Calculated properties

The band of the twist of CH2 bonded to C and N (mixed with the rock of CH3 bonded to C; the lower in wavenumber of 2 such; one mode per cell) at the reacting site before the step N-Hf(NH2)(NEtMe)2* + NH3 → N-Hf(NH2)2(NEtMe)* + HNEtMe (earlier: Hf(NEtMe)4 binds at N-H and loses NEtMe as HNEtMe, then NH3 replaces the grafted group's NEtMe with NH2, releasing HNEtMe) on β-Si3N4(0001) with 6.0 NH2 and 6.0 NH per nm² (1.5 nm² cell) was studied in r²SCAN+rVV10, where its band composition (share of the assigned motion) equals 75 %.